Computed values

cubic gallium(III) phosphide, nearest-neighbor V(Ga)–Si(Ga) pair, charge 0, spin 1, about Cs symmetry, nucleus: P with 1 Si at 2.23 Å and 2 Ga at 2.38 Å, 3.69 Å from the atom with the most spin / r2SCAN on HSE06 geometries (remark: rough, as it's sensitive to the k-mesh; the isotropic part lacks core polarization) / isotropic component of the phosphorus-31 hyperfine tensor 57.5 MHz / ³¹P anisotropic hyperfine coupling constant b (A∥ = a + 2b) 10.0 MHz
α-cristobalite SiO2 cut along the (101) plane and hydroxylated to 4.9 Q³ Si–OH groups per nm², etch step (*O)SiCl3 + HCl(g) → *OH + SiCl4(g) (HCl breaking the last Si-O back bond; once the site has reacted with 2 HCl), simulation cell of 1.63 nm² / rev-vdW-DF2//r2SCAN+rVV10 (remark: r2SCAN+rVV10 missed its lab check on barriers) / activation energy Ea with respect to the adsorbed reactant state 1.78 eV / transition-state energy minus the sum of the isolated reactant energies 1.31 eV / ΔE‡_rev (adsorbed products → TS) 1.25 eV
atomic H on the Si/Ti-terminated C54-TiSi2(131) surface, lattice constants a < b < c, 1.4 H per nm², energetically preferred site / rev-vdW-DF2 / Δz of H from the topmost clean-surface atoms (positive outward) 0.88 Å / minimum H–Ti interatomic distance 1.89 Å / net charge on hydrogen (Bader partitioning) -0.50 e
bare buckled-dimer Ge(100)-p(2×2) surface, band of the Mo-O stretch of O bonded to Mo (one mode per cell) at the reacting site after the step MoO2Cl2 → MoO2Cl* + Cl*, in-plane cell area of 1.3 nm² / PBEsol (remark: not checked against measurements; the product may have lower forms; rough, from few k-points) / per-cell infrared absorption intensity summed over x and y in the surface plane 370 km/mol
bare anatase TiO2(001), etch step *TiCl + HCl(g) → *TiCl-Cl + H (on 1 O) (HCl splitting its H-Cl bond; once the site has reacted with 1 HCl), 1.28 nm² cell / r2SCAN+rVV10 (remark: the saddle covers only a later part of the step; the surface is metastable, as it has a lower form) / interatomic Ti-Cl distance in the activated complex (bond made by the reaction) 2.66 Å / r(Cl-H) at the TS, bond broken 1.37 Å / minimum possible magnitude of the TS imaginary frequency 206 cm-1
ligand-exchange pathway from Ru(CH3)F4 + Al(CH3)3 to Ru(CH3)2F3 + Al(CH3)2F in the gas phase / PW6B95-D3(BJ) on a saddle from the learned potential OrbMol-v2 (remark: not checked against measurements; DFT didn't confirm this saddle) / transition-state electronic energy relative to the separated reactants (quartet path) -129.1 kJ/mol
the gas-phase oxidative addition Mo(CH2CHCHCH2)2 + H2O → MoH(CH2CHCHCH2)2(OH) / ωB97X-D3(BJ) / molar activation entropy from infinitely separated reactants along the singlet reaction path at 1 bar and 298 K -169.9 J/(mol K) / vibrational zero-point component of Δ‡H on the singlet PES referenced to the separated reactants 3.7 kJ/mol
amorphous In-Ga-Zn-O (In:Ga:Zn = 2:1:2), In atom (bonded to 5 O and 1 H; to 5 O without the defect; 2.00 Å from the defect) at an O vacancy holding two H (charge 0; as two H on metals; the missing O was bonded to 1 In, 1 Ga and 1 Zn; nearest metals Ga at 1.7 Å, Zn at 2.1 Å, In at 2.2 Å, Zn at 3.4 Å and Ga at 3.5 Å) / r2SCAN (remark: not checked against measurements; a learned potential made the glass; with the core hole its sign may differ) / initial-state ΔBE(In 1s) vs. the In mean in the defect-free film 0.36 eV / initial-state indium 1s core-electron binding energy minus that of the same atom without the defect -0.07 eV
O_i in a-In-Ga-Zn-O (In:Ga:Zn = 3:2:1), where the defect of charge 0 is a peroxide species, first O coordinated to Ga at 1.88 Å and In at 2.26 Å, second to In at 2.10 and 2.24 Å / r2SCAN (remark: a learned potential made the glass; not checked against measurements, and a related check on crystals missed; a single hole may be bound too weakly; one site in one model) / (−1/0) thermodynamic transition level below the conduction band edge 0.67 eV / (−2/−1) thermodynamic transition level below the conduction band edge 0.87 eV / acceptor ionization energy (−1/0) 0.65 eV / (−2/−1) thermodynamic transition level above the valence band edge 0.45 eV
polar orthorhombic (Pca21) Hf0.5Zr0.5O2 with Sn on 6.25% of the cation sites, (001) film at 0% biaxial strain, one quasi-random Hf15Zr15Sn2O64 cell, uniform polarization reversal through the tetragonal structure / r2SCAN+rVV10 (remark: this method missed its lab check; real films switch at far lower fields) / intrinsic coercive field from max. dE/dP along the path, forward switching 14.6 MV/cm / intrinsic coercive field for backward switching, from the steepest slope of the energy path 14.4 MV/cm
polar o-Hf0.5Zr0.5O2 with 3.12% of the cations replaced by Ba and 1.56% of the O sites left vacant as compensation, epitaxial constraint: polar phase (111), biaxial strain -1%, orientation of lowest energy for this phase, 1 SQS, Zr16Hf15BaO63 / LDA (remark: not checked against measurements) / shortest pseudocubic lattice parameter 4.983 Å / intermediate pseudocubic lattice parameter 5.018 Å / long-axis lattice parameter of the pseudocubic cell 5.194 Å
thermal ALD of CuAl2 on Al/Cu-terminated θ-CuAl2(101) from Cu(P(CH3)3)(acac), then AlCl3, then H2, doses: 10 Pa for 2 s then 100 Pa for 10 s then 100 Pa for 10 s, with 5 s purges, acac: acetylacetonate / a mean-field microkinetic model on optB88-vdW//rev-vdW-DF2 (worse than guessing on published processes) (remark: this model missed its lab check; growth from the precursor alone may be false; the precursor already loosens a ligand as it lands; the model has no sink for the precursor's carbon, so any that stays limits growth; saturation is unsure, as dense layers rebuild the surface; no growth of CuAl2, with solid C favoured; that may be false, as this functional puts deposition too far uphill; not yet steady) / net Al deposition per ALD cycle at 200 °C -0.058 atoms/nm² / net Cu deposition per ALD cycle at 200 °C -0.020 atoms/nm² / net Al deposition per ALD cycle at 300 °C 0.00 atoms/nm² / net Cu deposition per ALD cycle at 300 °C 0.014 atoms/nm²
Al(N(CH3)2)3I* → Al(N(CH3)2)3* + I* step on Al-terminated ZrAl3(110) in the D0₂₃ (tI16) structure / r2SCAN+rVV10//rev-vdW-DF2 (remark: this method puts whole depositions too far uphill) / reaction energy for separately adsorbed reactants and products -0.71 eV
initial complex formed between Ta(CH3O)2(NH2)3 and NH3 in the gas phase before protolytic cleavage to Ta(CH3O)(NH2)4 and CH3OH, singlet state / ωB97M-V//ωB97X-D3(BJ) (remark: not checked against measurements) / enthalpy change from the free reactants at 298 K -24.5 kJ/mol
β-Si3N4 (P63/m), Ge on Si's site next to Ge on Si's site, charge -1, spin 1/2, about C1 symmetry, nucleus: Ge with 4 N at 1.81 to 1.83 Å, part of the defect, 3.2 Å from the atom with the most spin / HSE06 (remark: this charge is never the stable one; the isotropic part lacks core polarization) / a_iso(⁷³Ge) -0.04 MHz / anisotropic ⁷³Ge hyperfine coupling constant b (A∥ = a + 2b) -0.15 MHz
Ga-Zn-O in the amorphous phase (Ga:Zn at. ratio 1:2), O atom (bonded to 4 Zn; 2.97 Å from the defect) at interstitial H (charge -1; as H on metal; nearest metals Zn at 1.6 Å, Zn at 1.7 Å, Ga at 2.7 Å, Zn at 3.0 Å and Ga at 3.5 Å) / LAK on r2SCAN geometries (remark: such values missed their lab check; a learned potential made the glass; usually not the lowest form at this charge; includes a lasting rearrangement of the glass) / NQCC C_Q for ¹⁷O -1.77 MHz
sapphire (aluminium oxide), Ag(Al), +1 charge state, S = 1/2, symmetry close to C1 / PBEsol on HSE06 geometries / sum of Ag atomic spin populations 0.32 electrons / sum of Al atomic spin populations 0.00 electrons / sum of O atomic spin populations 0.67 electrons
gaseous AsHBr, name: bromohydridoarsenic / binary-encounter-Bethe (BEB) theory on Hartree-Fock orbitals with an ωB97M-V threshold (remark: this method missed its lab check) / maximum of the total ionization cross section σ_ion(E) for electron collisions 8.50 Å²
a single S adatom on Al(110) / transition-state theory on PBEsol with r2SCAN+rVV10's prefactor (remark: the same calculation in r2SCAN+rVV10 missed its lab check on barriers) / site-to-site jump frequency per path along the second-easiest direction at 25 °C 280000 s⁻¹ / site-to-site jump frequency per path along the second-easiest direction at 100 °C 7.2e+06 s⁻¹ / site-to-site jump frequency per path along the second-easiest direction at 250 °C 2.9e+08 s⁻¹ / site-to-site jump frequency per path along the second-easiest direction at 400 °C 2.2e+09 s⁻¹
thermal ALD of NiSi2 on Si-terminated NiSi2(111) using NiCl2, Si2Cl6 and H2 in sequence, doses: 10 Pa for 2 s then 100 Pa for 10 s then 100 Pa for 10 s, with 5 s purges / a mean-field microkinetic model on RPBE//rev-vdW-DF2 (worse than guessing on published processes) (remark: this model missed its lab check; growth may be false or begin too cold, as the functionals may put it too far downhill; growth from the precursor alone may be false; some by-products' volatility is assumed; saturation is unsure, as dense layers rebuild the surface; no growth of NiSi2) / net Ni deposition per ALD cycle at 100 °C 0.00 atoms/nm² / net Si deposition per ALD cycle at 100 °C 0.00 atoms/nm²
otherwise clean (110)-oriented AlAs surface, reaction Ga(C2H5)2* → GaC2H5* + H* + C2H4(g) (β-hydride elimination; the group's β H atom goes to a surface Al atom that is three or more bonds from its site) at two bonded surface atoms (Al-H and As-Ga(C2H5)2), A = 1.36 nm² per surface cell / transition-state theory on HSE06-D3(BJ)//r2SCAN+rVV10 (remark: not checked against measurements; the products lie above the transition state) / log10 of the rate constant in s⁻¹ at 400 °C 2.9 / log10 of the rate constant in s⁻¹ at 550 °C 4.7 / log10 of the rate constant in s⁻¹ at 700 °C 5.9
Sb-for-Si substitution at a Si dangling bond with three N back-bonds near the interface of Si3N4 on polar Al0.25Ga0.75N surfaces, 5.1 Å from the N-face Al0.25Ga0.75N (000-1) interface (interface 2) into the amorphous Si3N4 / HISS (remark: one site in one model; a metastable level in HSE06; its depth differs with its charge; the same calculation in HSE06 missed its lab check) / thermodynamic charge-state transition energy (+1/0) from the valence band top of Al0.25Ga0.75N 1.67 eV
amorphous In-Ga-Zn-O (In:Ga:Zn = 10:1:1), O atom (bonded to 3 In and 1 Zn; 2.75 Å from the defect) at interstitial H (charge -1; as H on metal; nearest metals Zn at 1.9 Å, Ga at 2.0 Å, In at 2.1 Å, In at 3.1 Å and In at 3.1 Å) / LAK on r2SCAN geometries (remark: such values missed their lab check; a learned potential made the glass; usually not the lowest form at this charge) / NQCC C_Q for ¹⁷O 3.66 MHz
Ga-Zn-O in the amorphous phase (Ga:Zn at. ratio 5:1), Ga atom (bonded to 4 O; to 5 O without the defect; 3.85 Å from the defect) at interstitial H (charge -1; as H on metal; nearest metals Ga at 1.5 Å, Zn at 2.0 Å, Ga at 3.0 Å, Ga at 3.3 Å and Ga at 3.3 Å) / r2SCAN (remark: not checked against measurements; a learned potential made the glass; usually not the lowest form at this charge; includes a lasting rearrangement of the glass; without the cell's charged background, about 0.2 eV higher per unit of positive charge; with the core hole its sign may differ) / initial-state ΔBE(Ga 1s) vs. the Ga mean in the defect-free film 0.18 eV / initial-state gallium 1s core-electron binding energy minus that of the same atom without the defect 0.00 eV
a-La2Hf2O7, reaction La-O + NH3 → La-NH2 + H-O of one molecule with one La-O bond, saddle-point configuration, typical La–O bond 2.55 Å, attacked La with 8 O, leaving O bonded to 1 Hf and 3 La, angles to the bond 101°, 111° and 115° / r2SCAN+rVV10 (remark: a learned potential made the glass; other bonds change too; the attacked bond doesn't fully break; a higher saddle may lie on the way) / imaginary vibrational frequency with the remaining glass atoms frozen 882 cm-1 / distance between the attacked La and the leaving O 2.59 Å / d(La–N) between the attacked atom and the N from the molecule 2.87 Å / d(N_molecule–H_transferred) 1.29 Å / O(leaving)–H(transferred) distance 1.24 Å
dimolybdenum carbide (#60), interstitial Au diffusion, a < c < b / r2SCAN (remark: not checked against measurements) / migration energy along [001] 0.92 eV / upper estimate of the hopping barrier for two-dimensional migration within the (010) plane 2.28 eV / Em (3D), upper bound 2.54 eV / transition-state solution energy of Au, highest saddle, vs. elemental bulk Au 7.58 eV
thermal ALD of Ir on Ir(100) from Ir(EtCp)(cod), then O3, then H2, doses: 10 Pa for 2 s then 100 Pa for 10 s then 100 Pa for 10 s, with 5 s purges, cod: 1,5-cyclooctadiene / a mean-field microkinetic model on optB88-vdW//rev-vdW-DF2 (worse than guessing on published processes) (remark: this model missed its lab check; the model has no sink for the precursor's carbon, so any that stays limits growth) / T_min of the ALD window (scan range 50–400 °C) 225 °C
Pd on Ta's site in amorphous Cu50Ta50, mean over sites / PBEsol on r2SCAN geometries (remark: the same calculation in r2SCAN missed its lab check; a learned potential made the glass; only 2 sites gave a value; sites were chosen for an easy hop of the host's atom) / excess activation energy of vacancy-mediated hopping over Ta's own (hop barrier difference less vacancy binding) 0.41 eV
the reaction Co(acac)2* → Co(CH3C(O)CHC(CH2)O)(acac)* + H* on Si-terminated CoSi2(111) precovered with 5.4 Cl per nm², 1.49 nm² cell, acac: acetylacetonate / RPBE//rev-vdW-DF2 / ETS − EIS, with the adsorbed reactant as initial state 1.26 eV / TS energy vs. gas-phase reactant 1.32 eV
bare W(110), Si atom (bonded to 2 Cl, and to 4 W of the surface) of intact adsorbed SiH2Cl2, coverage 0.88 per nm² / r2SCAN on r2SCAN+rVV10 geometries (remark: at best metastable, as a reacted form is lower) / Si Bader charge (ground state) 1.66 e / final-state partial charge on Si from Bader analysis, including the charge of the core hole 0.67 e / number of electrons gained by the adsorbate on core-hole formation from Bader analysis, which overestimates the charge transfer 1.56
Sb interface diffusion at the Ru(0001) ∥ TiN(111) CSL interface (Ti termination), 16:13 coincidence cell, rotation angle 13.9°, TiN strained by 0.3% and 0.3% / RPBE (remark: the same calculation in r2SCAN missed its lab check; an idealized interface) / segregation energy relative to the most stable site in bulk Ru (negative = favourable) -0.83 eV
the reaction Ni(Cp)* + H* → Ni* + CpH* on Al-terminated NiAl(100) / harmonic transition-state theory on optB88-vdW//rev-vdW-DF2 (remark: the same calculation in rev-vdW-DF2 missed its lab check on barriers; the saddle is only one stage's, and another may be higher; DFT didn't follow the whole path) / log10 k_fwd (s⁻¹ per site, unit coverages) at 200 °C -3.1 / log10 k_fwd (s⁻¹ per site, unit coverages) at 300 °C -0.8 / log10 k_fwd (s⁻¹ per site, unit coverages) at 400 °C 0.9 / log10 of the site-normalized backward rate constant in s⁻¹ at unit coverages, 300 °C 1.2